Relaxed structures from a DFT study of these cases:
- an O vacancy with added Cl near the interface of amorphous HfO2 on amorphous SiO2
- an O vacancy near the interface of amorphous HfO2 on amorphous SiO2

They can include metastable forms and reference structures, such as a clean host or a free molecule. Learned potentials proposed many of the starting structures, and made any amorphous part.

A periodic cell (ClHf40O149Si35, net moment 1 μB), relaxed in r2SCAN:
225
Lattice="11 0 0 0 11 0 0 0 24.3671" pbc="T T T"
O 7.022 3.699 0.066
Hf 8.027 7.352 0.147
Si 7.981 2.383 0.18
Hf 3.322 10.764 0.194
O 1.2 3.271 0.574
O 0.812 8.732 0.597
O 7.003 1.269 0.908
Hf 4.316 7.592 0.889
O 9.291 2.814 1.079
O 1.639 0.276 1.22
Hf 10.59 4.605 1.162
O 6.227 8.009 1.197
O 9.03 8.717 1.384
Hf 10.816 10.419 1.416
O 8.718 5.855 1.523
Hf 7.257 10.084 1.456
O 4.001 0.888 1.834
O 3.463 9.286 1.84
O 8.976 0.144 1.976
Hf 2.241 2.084 2.055
O 0.666 5.82 2.319
O 4.139 3.373 2.493
O 3.415 6.704 2.468
Hf 5.647 1.95 2.657
O 0.12 1.343 2.857
O 5.844 10.797 2.917
O 7.363 3.008 2.965
O 0.174 9.098 3.011
Hf 9.216 1.878 3.116
O 9.814 4.113 3.237
Hf 7.896 4.956 3.228
Hf 1.589 7.595 3.227
O 7.51 9.098 3.265
Hf 9.301 8.235 3.382
O 1.513 3.405 3.463
Hf 3.749 10.428 3.472
Hf 4.008 5.078 3.635
O 5.967 5.505 3.602
O 2.5 0.905 3.805
O 8.171 0.567 4.357
Hf 0.392 4.909 4.385
O 8.315 6.647 4.351
O 10.891 7.048 4.4
O 2.774 8.72 4.446
O 5.365 1.704 4.597
O 2.178 5.928 4.611
Hf 6.683 10.082 4.825
Hf 1.092 1.851 4.937
O 9.968 2.308 5.166
O 4.691 10.186 5.223
O 3.95 3.927 5.306
O 9.206 9.051 5.273
O 7.608 4.417 5.446
O 4.472 6.329 5.547
O 6.151 8.174 5.451
O 0.257 0.002 5.567
Hf 6.541 6.215 5.692
O 1.339 3.763 5.964
O 10.17 5.264 6.037
Hf 9.212 0.298 6.059
Hf 4.128 8.376 6.1
Hf 9.814 7.294 6.206
Hf 4.518 2.235 6.313
O 2.609 1.512 6.366
Hf 9.04 3.612 6.648
Hf 2.826 5.207 6.569
O 7.256 10.672 6.678
O 8.035 6.781 7.064
O 0.47 8.012 7.089
O 8.421 1.787 7.165
Hf 0.809 10.078 7.214
O 2.767 9.688 7.382
O 3.192 7.038 7.462
O 4.865 0.602 7.612
O 5.972 2.878 7.674
O 9.735 10.167 7.707
Hf 1.541 2.522 7.806
O 3.448 3.677 7.86
O 5.115 8.704 7.906
O 10.733 3.285 7.99
O 1.294 5.5 8.053
O 5.804 5.778 8.079
Hf 6.799 0.972 8.219
O 0.579 0.726 8.347
O 8.63 4.254 8.568
Hf 1.686 7.457 8.751
Hf 4.162 10.223 8.905
Hf 7.748 6.059 8.951
Hf 5.052 4.004 9.283
Hf 10.793 4.76 9.331
O 9.759 6.573 9.258
Hf 4.898 7.328 9.388
O 0.473 9.062 9.505
O 6.201 10.418 9.536
Cl 2.828 1.278 9.59
Hf 10.066 10.929 9.628
O 8.41 1.208 9.651
O 3.21 8.479 9.691
O 3.78 5.755 9.912
O 6.918 7.605 9.859
O 5.873 2.197 10.166
O 6.767 4.677 10.253
O 1.313 3.734 10.358
O 1.067 6.406 10.486
Hf 7.937 2.999 10.569
O 9.082 9.375 10.624
O 9.798 3.743 10.918
Hf 10.44 7.811 10.867
Hf 7.093 9.377 11.001
O 10.914 0.925 11.057
O 3.97 3.672 11.102
O 5.129 8.377 11.313
O 4.094 10.701 11.29
Hf 2.539 5.109 11.468
Hf 4.337 1.767 11.642
Hf 0.284 2.652 11.841
O 9.02 6.731 11.873
Si 4.236 9.387 12.232
O 7.26 10.95 12.154
O 2.416 1.901 12.413
O 7.898 2.468 12.439
O 0.348 8.007 12.576
O 1.048 4.377 12.976
O 3.457 5.991 13.012
O 7.279 8.248 12.986
O 2.918 8.841 12.984
Si 7.085 1.233 13.11
O 5.521 1.688 13.161
Si 8.422 7.094 13.307
O 5.238 9.773 13.478
O 0.291 2.002 13.754
Si 1.8 1.478 13.878
O 7.727 5.881 14.11
Si 0.066 7.646 14.119
O 1.828 10.905 14.074
Si 6.195 8.686 14.18
O 9.65 4.178 14.265
O 9.463 7.832 14.314
Si 0.245 4.581 14.419
Si 4.308 6.085 14.371
O 5.382 7.327 14.429
Si 2.28 9.415 14.377
O 7.629 0.888 14.587
O 5.032 4.638 14.583
O 0.42 6.169 14.617
O 2.762 2.18 14.95
O 1.002 8.637 14.966
Si 8.4 4.79 15.116
O 7.102 9.373 15.331
O 3.393 9.395 15.544
O 7.21 3.834 15.698
O 0.707 3.932 15.828
O 3.471 6.34 15.755
Si 7.758 10.826 15.776
Si 5.595 3.934 15.939
O 4.949 2.477 16.27
O 9.296 10.85 16.305
Si 3.397 2.038 16.424
O 9.099 5.499 16.387
O 0.344 1.474 16.86
O 3.108 0.564 16.99
Si 3.378 9.987 17.044
O 6.908 0.291 17.061
Si 0.91 2.999 17.127
O 5.078 4.848 17.195
Si 4.213 6.233 17.201
O 2.513 2.992 17.396
Si 10.074 0.661 17.483
O 5.337 7.369 17.454
O 4.819 9.854 17.669
Si 8.94 5.732 17.969
O 2.395 9.11 17.975
O 9.184 1.804 18.247
Si 6.201 10.397 18.187
O 7.643 6.581 18.255
O 3.108 6.507 18.354
O 0.166 3.507 18.48
O 10.222 6.537 18.513
Si 6.452 7.544 18.613
O 7.028 9.059 18.581
O 10.466 10.604 18.649
O 8.706 4.335 18.738
Si 2.607 7.905 19.047
Si 9.696 3.117 19.063
O 5.971 0.302 19.483
O 1.219 7.628 19.76
Si 10.681 7.23 19.891
O 5.896 7.122 20.078
Si 9.904 10.204 20.121
O 3.651 8.402 20.197
O 9.862 8.593 20.226
O 8.423 10.784 20.389
Si 7.023 0.528 20.67
O 9.677 2.894 20.681
O 7.208 2.114 20.802
O 10.489 6.162 21.104
Si 4.713 7.561 21.093
O 10.877 10.881 21.224
Si 8.36 2.875 21.633
O 3.915 6.287 21.694
O 7.804 4.343 22.004
O 6.347 10.963 22.012
O 5.401 8.494 22.246
O 0.961 1.871 22.619
O 5.186 4.228 22.648
O 1.009 7.514 22.645
Si 0.403 0.331 22.673
Si 10.65 6.575 22.667
O 2.568 4.118 22.761
Si 3.856 5.142 22.858
O 8.547 2.064 23.043
Si 6.142 9.726 22.996
O 1.713 10.285 22.967
Si 6.67 4.637 23.138
O 9.393 7.435 23.133
Si 1.958 2.809 23.51
O 6.748 6.166 23.562
Si 1.579 8.683 23.569
O 10.76 5.335 23.716
O 3.184 8.613 23.83
O 7.51 9.333 23.77
O 10.422 0.027 23.89
O 3.104 1.811 24.08
O 3.905 5.907 24.273
O 5.279 10.275 24.272

A periodic cell (ClHf40O149Si35, charge +3), relaxed in r2SCAN:
225
Lattice="11 0 0 0 11 0 0 0 24.3671" pbc="T T T"
O 7.021 3.669 0.108
Hf 8.044 7.35 0.141
Si 7.995 2.363 0.183
Hf 3.353 10.741 0.195
O 1.206 3.262 0.585
O 0.916 8.65 0.722
Hf 4.38 7.571 0.859
O 7.039 1.245 0.959
O 9.31 2.789 1.094
Hf 10.59 4.594 1.113
O 1.688 0.242 1.322
O 6.278 8.039 1.263
O 9.048 8.691 1.433
Hf 10.854 10.406 1.43
O 8.744 5.802 1.475
Hf 7.263 10.061 1.47
O 3.504 9.264 1.833
O 4.021 0.888 1.852
O 9.026 0.121 2.013
Hf 2.284 2.099 2.023
O 0.672 5.809 2.305
O 3.437 6.692 2.437
O 4.17 3.36 2.503
Hf 5.676 1.931 2.674
O 5.819 10.785 2.933
O 0.155 1.334 2.952
O 7.374 3.019 2.978
Hf 9.229 1.87 3.094
Hf 1.578 7.613 3.09
O 0.194 9.153 3.073
O 9.819 4.104 3.244
Hf 7.917 4.956 3.157
Hf 9.325 8.323 3.43
O 7.553 9.188 3.353
Hf 3.727 10.423 3.447
O 1.528 3.405 3.474
Hf 4.036 5.087 3.58
O 5.991 5.544 3.553
O 2.578 0.984 3.886
Hf 0.392 4.922 4.328
O 8.336 6.685 4.326
O 8.16 0.614 4.38
O 10.904 7.047 4.369
O 2.769 8.688 4.394
O 2.199 5.897 4.581
O 5.427 1.671 4.652
Hf 6.623 10.175 4.845
Hf 1.121 1.856 4.92
O 10.001 2.301 5.198
O 4.617 10.226 5.25
O 3.984 3.916 5.299
O 7.601 4.449 5.415
O 6.111 8.235 5.407
O 9.315 9.095 5.397
O 4.496 6.326 5.516
Hf 6.566 6.28 5.572
O 0.313 0.097 5.753
O 1.356 3.735 5.984
O 10.201 5.228 6.031
Hf 4.082 8.374 6.033
Hf 9.213 0.341 6.058
Hf 9.816 7.233 6.173
Hf 4.481 2.221 6.304
Hf 2.858 5.228 6.465
O 2.47 1.615 6.572
Hf 8.996 3.609 6.58
O 7.245 10.681 6.722
O 8.009 6.783 7.027
O 8.357 1.815 7.149
O 0.471 7.951 7.095
O 2.764 9.714 7.33
Hf 0.796 9.944 7.292
O 3.098 7.031 7.378
O 5.945 2.885 7.64
O 4.751 0.687 7.748
O 9.873 10.506 7.846
O 3.502 3.718 7.879
O 5.09 8.636 7.883
Hf 1.64 2.832 7.99
O 10.716 3.111 7.95
O 1.327 5.294 8.059
O 5.773 5.769 8.143
Hf 6.773 0.999 8.237
O 8.669 4.271 8.533
O 0.984 0.725 8.72
Hf 1.68 7.313 8.787
Hf 4.197 10.138 8.847
Hf 7.733 6.076 8.918
O 9.767 6.551 9.188
Hf 5.084 4.021 9.264
Hf 10.692 4.69 9.279
Hf 4.886 7.289 9.4
O 0.451 8.974 9.466
O 6.208 10.394 9.517
O 3.154 8.411 9.64
O 8.364 1.233 9.669
Hf 9.892 10.899 9.806
Cl 2.185 0.421 9.88
O 3.709 5.756 9.899
O 6.903 7.586 9.881
O 5.85 2.188 10.156
O 1.33 3.512 10.155
O 6.796 4.67 10.253
O 0.991 6.249 10.484
Hf 7.938 3.022 10.617
O 9.03 9.309 10.657
O 9.82 3.739 10.904
Hf 10.416 7.733 10.869
O 3.93 3.625 11.017
Hf 7.028 9.359 11.047
O 10.8 0.883 11.169
O 5.062 8.434 11.244
O 4.022 10.765 11.209
Hf 2.523 5.066 11.485
Hf 4.385 1.791 11.672
Hf 0.298 2.631 11.849
O 8.986 6.703 11.858
O 7.271 0.002 12.1
Si 4.181 9.423 12.195
O 2.417 1.902 12.364
O 7.905 2.501 12.467
O 0.363 7.979 12.528
O 1.029 4.373 12.906
O 3.449 5.958 12.967
O 7.256 8.25 12.968
O 2.893 8.866 12.953
Si 7.113 1.243 13.125
O 5.542 1.722 13.171
Si 8.404 7.092 13.304
O 5.247 9.812 13.374
O 0.317 2.007 13.738
Si 1.831 1.492 13.874
O 1.873 10.922 14.042
O 7.71 5.9 14.127
Si 0.073 7.652 14.089
O 9.64 4.204 14.205
Si 6.158 8.708 14.158
O 5.319 7.362 14.346
O 9.47 7.846 14.263
Si 0.231 4.588 14.393
Si 4.293 6.081 14.354
Si 2.289 9.428 14.384
O 7.651 0.87 14.578
O 5.037 4.649 14.553
O 0.447 6.172 14.556
O 2.808 2.223 14.895
O 0.993 8.66 14.927
Si 8.402 4.791 15.112
O 7.06 9.391 15.302
O 3.416 9.388 15.529
O 7.208 3.834 15.673
O 3.451 6.345 15.722
O 0.707 3.92 15.774
Si 7.749 10.824 15.795
Si 5.594 3.95 15.929
O 4.95 2.494 16.257
O 9.279 10.838 16.329
Si 3.398 2.057 16.402
O 9.143 5.463 16.373
O 0.318 1.486 16.835
O 3.081 0.569 16.91
O 6.874 0.31 17.045
Si 3.373 9.999 17.039
Si 0.89 3.007 17.105
O 5.072 4.878 17.165
Si 4.192 6.253 17.181
O 2.494 3 17.358
O 5.301 7.408 17.422
Si 10.064 0.672 17.496
O 4.793 9.902 17.706
Si 8.93 5.741 17.951
O 2.385 9.114 17.953
O 7.615 6.594 18.139
Si 6.194 10.422 18.198
O 9.171 1.818 18.251
O 3.084 6.515 18.33
O 0.142 3.536 18.443
O 10.199 6.56 18.501
Si 6.444 7.56 18.565
O 7.024 9.075 18.55
O 8.685 4.36 18.746
O 10.479 10.63 18.666
Si 2.6 7.914 19.036
Si 9.681 3.14 19.056
O 5.997 0.324 19.499
O 1.212 7.653 19.756
Si 10.675 7.247 19.873
O 5.913 7.129 20.04
Si 9.915 10.208 20.13
O 3.655 8.392 20.19
O 9.844 8.599 20.225
O 8.45 10.817 20.419
Si 7.043 0.552 20.686
O 9.681 2.92 20.68
O 7.209 2.14 20.838
O 10.502 6.174 21.089
Si 4.734 7.555 21.067
O 10.912 10.835 21.25
Si 8.377 2.894 21.647
O 3.953 6.278 21.693
O 6.372 10.972 22.031
O 7.835 4.358 22.07
O 5.433 8.479 22.241
O 0.98 1.837 22.642
Si 10.664 6.561 22.647
Si 0.42 0.299 22.689
O 5.202 4.21 22.674
O 1.018 7.504 22.695
O 2.585 4.101 22.766
Si 3.874 5.132 22.849
Si 6.168 9.719 22.985
O 8.572 2.061 23.057
O 1.722 10.255 23.057
Si 6.675 4.623 23.181
O 9.415 7.415 23.151
Si 1.966 2.802 23.508
Si 1.615 8.637 23.632
O 10.779 5.303 23.684
O 6.725 6.149 23.651
O 3.227 8.592 23.838
O 7.529 9.325 23.791
O 10.45 10.992 23.923
O 3.091 1.81 24.149
O 3.91 5.893 24.274
O 5.302 10.258 24.28

A periodic cell (ClHf40O149Si35, charge +2, net moment 1 μB), relaxed in r2SCAN:
225
Lattice="11 0 0 0 11 0 0 0 24.3671" pbc="T T T"
O 7.025 3.682 0.088
Hf 8.038 7.355 0.133
Si 7.99 2.371 0.176
Hf 3.331 10.743 0.202
O 1.196 3.272 0.58
O 0.843 8.691 0.611
O 7.031 1.253 0.943
Hf 4.35 7.577 0.883
O 9.304 2.803 1.082
Hf 10.588 4.615 1.128
O 6.254 8.027 1.24
O 1.656 0.247 1.292
O 9.042 8.705 1.411
Hf 10.833 10.378 1.377
O 8.732 5.824 1.486
Hf 7.264 10.073 1.465
O 3.464 9.264 1.849
O 4.007 0.881 1.851
O 9.025 0.133 1.986
Hf 2.261 2.095 2.024
O 0.663 5.822 2.319
O 4.163 3.36 2.498
O 3.428 6.692 2.466
Hf 5.665 1.936 2.677
O 0.163 1.391 2.928
O 5.827 10.788 2.929
O 7.37 3.017 2.971
O 0.2 9.119 3.026
Hf 9.232 1.882 3.08
O 9.815 4.113 3.238
Hf 7.902 4.961 3.177
Hf 1.6 7.603 3.181
O 7.549 9.162 3.318
Hf 9.326 8.291 3.411
O 1.55 3.429 3.47
Hf 3.732 10.428 3.462
Hf 4.017 5.066 3.61
O 5.973 5.524 3.575
O 2.558 0.97 3.869
O 8.325 6.674 4.324
O 8.163 0.61 4.353
Hf 0.381 4.927 4.35
O 10.903 7.055 4.396
O 2.764 8.713 4.444
O 5.39 1.692 4.638
O 2.184 5.916 4.605
Hf 6.651 10.138 4.839
Hf 1.113 1.879 4.905
O 10.001 2.318 5.193
O 4.652 10.212 5.235
O 3.963 3.923 5.318
O 9.284 9.085 5.344
O 7.602 4.442 5.42
O 6.134 8.216 5.427
O 4.487 6.335 5.543
Hf 6.554 6.256 5.611
O 0.294 0.083 5.656
Hf 9.211 0.357 6.032
O 1.336 3.747 5.976
O 10.182 5.254 6.028
Hf 4.114 8.385 6.083
Hf 9.812 7.265 6.195
Hf 4.473 2.209 6.322
O 2.458 1.601 6.532
Hf 2.838 5.238 6.512
Hf 9.007 3.627 6.609
O 7.283 10.671 6.698
O 8.012 6.783 7.038
O 8.372 1.818 7.147
O 0.451 8.001 7.112
Hf 0.832 10.019 7.232
O 3.105 7.056 7.404
O 2.776 9.728 7.361
O 4.839 0.605 7.642
O 5.928 2.876 7.647
O 9.81 10.389 7.775
O 3.464 3.721 7.883
O 5.094 8.665 7.912
Hf 1.614 2.771 7.998
O 10.715 3.204 7.953
O 1.302 5.383 8.054
O 5.773 5.774 8.133
Hf 6.791 0.983 8.232
O 0.589 0.722 8.46
O 8.654 4.278 8.54
Hf 1.668 7.383 8.789
Hf 7.725 6.071 8.931
Hf 4.183 10.187 8.909
O 9.749 6.573 9.219
Hf 5.074 4.013 9.281
Hf 10.704 4.732 9.304
Hf 4.889 7.309 9.417
O 0.45 9.017 9.503
O 6.208 10.399 9.531
Cl 2.67 1.135 9.597
O 8.41 1.208 9.669
O 3.171 8.452 9.666
Hf 10.006 10.89 9.77
O 3.729 5.759 9.906
O 6.913 7.597 9.875
O 5.865 2.179 10.143
O 1.314 3.613 10.19
O 6.789 4.66 10.253
O 1.009 6.311 10.489
Hf 7.927 2.986 10.616
O 9.048 9.325 10.659
O 9.81 3.709 10.902
Hf 10.421 7.761 10.891
O 3.94 3.631 11.044
Hf 7.052 9.361 11.047
O 10.911 0.855 11.148
O 5.098 8.364 11.3
O 4.095 10.685 11.268
Hf 2.533 5.073 11.475
Hf 4.33 1.74 11.638
Hf 0.308 2.62 11.833
O 9.012 6.69 11.882
O 7.277 10.976 12.131
Si 4.221 9.377 12.238
O 2.411 1.889 12.399
O 7.87 2.484 12.473
O 0.356 8.002 12.563
O 1.037 4.362 12.908
O 3.459 5.955 12.979
O 7.281 8.233 12.99
O 2.916 8.835 12.992
Si 7.072 1.226 13.128
O 5.5 1.675 13.147
Si 8.422 7.073 13.322
O 5.265 9.768 13.44
O 0.3 2.013 13.739
Si 1.802 1.463 13.884
O 1.802 10.889 14.048
O 7.719 5.877 14.134
Si 0.078 7.635 14.113
O 9.643 4.176 14.217
Si 6.191 8.673 14.188
O 9.475 7.819 14.305
Si 0.236 4.562 14.385
Si 4.302 6.064 14.36
O 5.357 7.322 14.393
Si 2.28 9.412 14.393
O 7.6 0.868 14.595
O 5.032 4.623 14.564
O 0.443 6.147 14.558
O 2.78 2.159 14.933
O 1.011 8.617 14.969
Si 8.405 4.765 15.115
O 7.092 9.361 15.335
O 3.407 9.419 15.54
O 7.207 3.814 15.684
O 3.455 6.329 15.73
O 0.715 3.913 15.778
Si 7.751 10.814 15.796
Si 5.593 3.926 15.933
O 4.946 2.472 16.266
O 9.293 10.852 16.299
Si 3.394 2.036 16.427
O 9.142 5.435 16.383
O 0.333 1.481 16.842
O 3.088 0.567 16.993
O 6.907 0.285 17.077
Si 0.9 3.006 17.107
Si 3.377 9.992 17.055
O 5.074 4.855 17.174
Si 4.19 6.227 17.187
O 2.502 3.005 17.372
O 5.292 7.385 17.447
Si 10.07 0.669 17.48
O 4.811 9.873 17.689
Si 8.926 5.724 17.954
O 2.393 9.094 17.961
O 7.605 6.566 18.146
O 9.181 1.813 18.244
Si 6.202 10.393 18.207
O 3.079 6.485 18.335
O 0.148 3.533 18.446
O 10.187 6.557 18.501
Si 6.44 7.533 18.582
O 7.025 9.046 18.575
O 10.464 10.611 18.643
O 8.69 4.348 18.761
Si 2.6 7.888 19.034
Si 9.69 3.128 19.057
O 5.983 0.291 19.509
O 1.21 7.628 19.75
Si 10.67 7.238 19.874
O 5.913 7.102 20.059
Si 9.912 10.207 20.116
O 3.656 8.374 20.183
O 9.855 8.599 20.228
O 8.442 10.802 20.413
Si 7.037 0.54 20.685
O 9.688 2.899 20.678
O 7.212 2.128 20.815
O 10.483 6.167 21.089
Si 4.733 7.55 21.073
O 10.913 10.863 21.214
Si 8.375 2.882 21.634
O 3.944 6.285 21.707
O 7.83 4.348 22.039
O 6.371 10.983 22.041
O 5.423 8.495 22.23
O 0.985 1.861 22.618
Si 10.663 6.574 22.644
O 1.027 7.508 22.636
Si 0.428 0.321 22.656
O 5.201 4.215 22.664
O 2.586 4.113 22.773
Si 3.877 5.136 22.861
O 8.561 2.059 23.048
Si 6.152 9.727 22.991
O 1.736 10.277 22.997
O 9.419 7.436 23.146
Si 6.681 4.627 23.157
Si 1.961 2.812 23.51
O 6.745 6.156 23.603
Si 1.604 8.66 23.568
O 10.781 5.33 23.695
O 3.208 8.598 23.839
O 7.515 9.331 23.788
O 10.449 0.017 23.88
O 3.082 1.814 24.146
O 3.923 5.895 24.286
O 5.283 10.262 24.28

A periodic cell (ClHf40O149Si35, charge -3), relaxed in r2SCAN:
225
Lattice="11 0 0 0 11 0 0 0 24.3671" pbc="T T T"
O 7.028 3.69 0.019
Hf 3.345 10.802 0.146
Si 7.968 2.363 0.154
Hf 8.042 7.309 0.163
O 0.802 8.737 0.549
O 1.282 3.201 0.558
O 6.988 1.262 0.875
Hf 4.305 7.603 0.875
O 9.297 2.794 1.014
O 1.638 0.3 1.094
Hf 10.597 4.58 1.163
O 6.231 7.97 1.154
O 9.03 8.683 1.364
Hf 7.257 10.083 1.439
Hf 10.821 10.434 1.387
O 8.734 5.8 1.482
O 3.963 0.926 1.795
O 3.475 9.29 1.8
O 8.966 0.128 1.918
Hf 2.159 2.029 2.162
O 0.675 5.806 2.28
O 3.431 6.705 2.441
O 4.136 3.388 2.52
O 0.109 1.293 2.72
Hf 5.627 1.967 2.68
O 7.373 3.004 2.929
O 5.835 10.809 2.88
O 0.192 9.112 2.961
Hf 9.219 1.872 3.089
O 9.834 4.095 3.203
Hf 1.606 7.593 3.215
O 7.516 9.108 3.231
Hf 7.917 4.951 3.29
Hf 9.321 8.263 3.385
O 1.47 3.381 3.488
Hf 3.756 10.404 3.465
O 5.995 5.503 3.615
Hf 4.036 5.096 3.672
O 2.478 0.836 3.832
O 8.191 0.563 4.299
O 8.37 6.67 4.314
Hf 0.423 4.914 4.386
O 10.927 7.082 4.383
O 2.791 8.724 4.387
O 5.37 1.73 4.6
O 2.198 5.94 4.574
Hf 6.694 10.077 4.815
Hf 1.09 1.845 5.046
O 9.972 2.286 5.077
O 4.708 10.177 5.195
O 3.91 3.92 5.293
O 9.225 9.081 5.255
O 7.679 4.453 5.44
O 6.174 8.158 5.385
O 4.491 6.317 5.562
O 0.3 10.938 5.553
Hf 6.549 6.233 5.761
Hf 9.268 0.301 6.016
O 1.32 3.789 5.987
O 10.2 5.309 6.024
Hf 4.115 8.38 6.123
Hf 9.862 7.335 6.206
O 2.661 1.501 6.391
Hf 4.536 2.259 6.364
Hf 2.801 5.199 6.593
O 7.324 10.671 6.616
Hf 9.142 3.626 6.675
O 8.447 1.828 7.07
O 8.075 6.865 7.053
O 0.445 8.106 7.125
Hf 0.868 10.175 7.304
O 3.11 7.061 7.391
O 2.79 9.661 7.356
O 4.955 0.624 7.528
O 5.972 2.968 7.729
O 9.758 10.303 7.74
Hf 1.526 2.481 7.819
O 5.183 8.638 7.818
O 3.446 3.696 7.882
O 10.748 3.327 8.041
O 5.856 5.805 8.035
Hf 6.848 1.034 8.119
O 1.27 5.546 8.06
O 0.646 0.738 8.549
O 8.651 4.306 8.561
Hf 1.701 7.516 8.774
Hf 7.74 6.092 8.93
Hf 4.39 10.149 8.96
Hf 5.044 4.061 9.32
O 9.762 6.621 9.258
Hf 10.824 4.829 9.353
O 6.445 10.611 9.434
Hf 4.959 7.437 9.477
O 0.448 9.091 9.546
Cl 2.995 1.224 9.6
O 8.487 1.362 9.609
O 3.207 8.508 9.686
Hf 10.006 10.953 9.705
O 3.78 5.769 9.924
O 6.973 7.59 9.96
O 5.893 2.277 10.252
O 6.774 4.73 10.256
O 1.361 3.75 10.352
O 1.06 6.424 10.486
Hf 7.938 3.041 10.591
O 9.005 9.399 10.647
O 9.835 3.768 10.943
Hf 10.361 7.864 10.859
Hf 6.83 9.387 10.941
O 10.853 0.925 11.201
O 3.949 3.682 11.193
O 4.412 10.622 11.337
Hf 2.572 5.185 11.474
O 5.038 8.137 11.636
Hf 4.384 1.767 11.661
Hf 0.347 2.696 11.77
O 9.022 6.666 11.869
O 7.223 10.92 12.205
Si 4.258 9.348 12.356
O 2.445 1.746 12.502
O 7.906 2.458 12.454
O 0.333 7.937 12.576
O 1.11 4.403 12.907
O 7.283 8.2 13.031
O 2.795 9.104 12.986
Si 7.091 1.217 13.114
O 3.464 6.067 13.077
O 5.535 1.713 13.216
Si 8.409 7.036 13.287
O 5.203 9.719 13.664
Si 1.737 1.454 13.94
O 0.38 2.339 13.866
O 7.715 5.798 14.075
Si 0.063 7.48 14.095
O 1.289 10.924 14.117
Si 6.251 8.648 14.233
O 9.63 4.073 14.31
O 9.466 7.708 14.326
Si 0.269 4.359 14.372
Si 4.32 6.108 14.425
Si 2.036 9.524 14.36
O 7.645 0.903 14.614
O 4.994 4.626 14.63
O 0.383 5.996 14.58
O 5.444 7.296 14.606
O 0.985 8.479 14.974
O 2.779 1.887 15.082
Si 8.403 4.755 15.107
O 7.215 9.351 15.349
O 3.151 9.724 15.503
O 7.204 3.828 15.738
Si 7.866 10.807 15.749
O 3.462 6.341 15.813
O 0.734 3.922 15.89
Si 5.593 3.914 15.959
O 9.434 10.866 16.21
O 4.978 2.447 16.305
O 9.084 5.503 16.375
Si 3.446 1.983 16.542
O 0.456 1.446 16.916
Si 3.433 10.036 17.037
O 7.132 0.226 17.131
Si 0.969 2.995 17.169
O 5.066 4.808 17.234
O 3.241 0.604 17.349
Si 4.176 6.172 17.256
O 4.988 9.814 17.274
Si 10.142 0.642 17.448
O 2.574 3.031 17.423
O 5.267 7.314 17.599
Si 8.951 5.716 17.952
O 2.563 9.067 17.983
Si 6.244 10.318 18.099
O 9.246 1.794 18.189
O 7.628 6.518 18.274
O 3.05 6.418 18.405
O 0.223 3.473 18.538
O 10.219 6.545 18.505
O 6.982 8.979 18.636
O 10.46 10.556 18.613
O 8.757 4.311 18.718
Si 6.44 7.46 18.689
Si 9.727 3.083 19.053
Si 2.642 7.863 19.061
O 5.89 0.207 19.395
O 1.211 7.697 19.729
Si 10.687 7.236 19.885
Si 9.872 10.192 20.085
O 5.941 7.025 20.167
O 3.705 8.343 20.2
O 9.839 8.581 20.221
O 8.373 10.757 20.284
Si 6.952 0.457 20.584
O 7.145 2.043 20.732
O 9.628 2.82 20.656
O 10.52 6.155 21.084
Si 4.728 7.496 21.136
O 10.815 10.905 21.182
Si 8.292 2.803 21.586
O 3.877 6.24 21.683
O 7.749 4.281 21.923
O 6.309 10.868 21.927
O 5.399 8.43 22.284
Si 0.373 0.314 22.643
O 0.913 1.859 22.599
O 5.17 4.21 22.636
O 1.026 7.491 22.624
O 2.553 4.089 22.741
Si 10.672 6.545 22.666
Si 3.833 5.108 22.864
O 1.676 10.259 22.88
O 8.478 2.009 22.995
Si 6.155 9.683 22.99
Si 6.665 4.62 23.099
O 9.404 7.388 23.124
Si 1.988 2.74 23.474
O 6.777 6.15 23.491
Si 1.579 8.688 23.534
O 10.793 5.292 23.689
O 7.534 9.31 23.736
O 3.192 1.706 23.786
O 3.183 8.625 23.787
O 10.385 10.994 23.842
O 3.896 5.904 24.254
O 5.308 10.258 24.254
